Computed values

Task: estimate the DFT (PBEsol) result for a neutral v_O center in Ba₂ScIrO₆ (space group #225) (30-atom cell, μ_i = μ_i(pure element)).
Answer: E_form 3.88 eV

Q: What does SevenNet-l3i5 (machine-learned potential) give for a neutral Bᵢ center in SrCo₂N₂ (space group #140) (30-atom cell, μ_i = μ_i(pure element))?
A: The E_form is 0.07 eV.

Task: estimate the HSE06+D3(BJ) result for a neutral v_S center (site 6 of 7) in Ta₂W₂S₇Te (space group #1) (24-atom cell, μ_i = μ_i(pure element)) (remark: doubtful: it includes the strain energy of another functional's geometry).
Answer: E_form 3.57 eV

Q: What does PET-OMAD-S (machine-learned potential) give for a neutral Va_N center (next to 4 Hf, 1 Nb and 1 V) in Hf₂NbVN₄ (space group #8) (32-atom cell, μ_i = μ_i(pure element))?
A: The E_form is 3.10 eV.